First-principles data

[LDA (VWN)] In₇SnPb [P312] (remark: doubtful: it includes the strain energy of another functional's geometry): energy of mixing from In7Sn2 and In7Pb2 in the P-31m structure = 1.282 meV/atom